DFT results

Ge1 S1 Y2 (space group I4_1/amd) was studied in DFT (r2SCAN), where its absorption of a small sphere in water (400 to 700 nm) equals 16 μm²/μm³ and its absorption of a small sphere in water (700 to 1350 nm) equals 6.8 μm²/μm³.